* RuO4 adsorbed on Ge(100)-(2×1), with one Cl on each dimer atom, coverage 0.78 per nm², reacted: 2 of its O on 1 Ge, 1 of its O on 2 Ge, inserted into a surface bond, and in the surface 2 Ge-Ge bonds opened: HSE06-D3//r2SCAN+rVV10 (remark: not checked against measurements; other products may be lower) reactive adsorption energy relative to the gas-phase molecule (negative = exothermic) -2.79 eV
* RuCp2 adsorbed on bare Re(0001), coverage 0.95 per nm², reacted: split into RuC10H8 (on Re) and 2 × H (on Re), 2 C-H bonds opened: vdW-DF2 (remark: the same calculation in r2SCAN+rVV10 missed its lab check; other products may be lower) reactive adsorption energy relative to the gas-phase molecule (negative = exothermic) -0.90 eV